Calculated properties

According to DFT (r2SCAN), pyrochlore ytterbium digermanate has a shortest Ge–O distance of 1.90 Å and a shortest Yb–O distance of 2.13 Å.
At the r2SCAN+U+rVV10 level, Na2HgMnBr6 in R3 shows a shortest Mn–Br distance of 2.65 Å, a shortest Hg–Br distance of 2.75 Å and a shortest Na–Br distance of 2.87 Å.
According to DFT (r2SCAN), CeNpS4 in P4/mmm has a shortest Np–S distance of 2.81 Å and a shortest Ce–S distance of 2.84 Å.
At the DFT (r2SCAN) level, Sc2VGaC in P4/mmm shows a shortest V–C distance of 2.00 Å, a shortest Sc–C distance of 2.24 Å and a shortest Sc–Ga distance of 3.01 Å.